| compound | space group | case | theory | result |
|---|---|---|---|---|
| MgHfIrIn | F-43m | - | hybrid DFT (HSE06) | energy of formation -0.44 eV/atom |
| GaVO4 | C2/m | - | DFT (r2SCAN) | energy of formation -2.31 eV/atom |
| GeSiC2 | P-6m2 | +0.5% uniaxial strain along [11-20] | M11 | calculated band gap 6.46 eV |
| YAl | Pm-3m | - | r²SCAN-L | calculated band gap 0.00 eV |